Simulation summary

compound & symmetry & system & method & remark & γ$_{surf}$ [J m⁻²] \\
\hline
intermetallic Ca$_{3}$Ni$_{2}$Ga$_{3}$ & C2/m & (010) facet, thickness t = 10.2 Å & r2SCAN+rVV10 & - & 1.43 \\
intermetallic Zr$_{5}$Rh$_{4}$Cu & P4/mmm & (110) facet, thickness t = 9.3 Å & HISS & doubtful: it includes the strain energy of another functional's geometry & 1.50 \\